| Formula | Symmetry | System | Functional | Conduction band minimum below the vacuum level [eV] |
|---|---|---|---|---|
| Cl6 Mg1 Mn1 Rb1 | No. 5 | (100)-oriented surface, film 6.5 angstroms in thickness | HSEsol | 6.07 |
| Cl2 Mn1 O2 Sn2 | - | 2D slab | r²SCAN | 3.34 |